DFT results

Q: What does HSE06 give for model 2 of the a-SiO₂/a-InGaZnO₄ interface with a nearby O vacancy and added S (1.3 angstroms inside the InGaZnO₄ (amorphous) from interface 2) (remark: one site in one model; this method missed its lab check)?
A: The 33S isotropic hyperfine interaction at the main spin-bearing atom, charge state +1 is 60.3 MHz.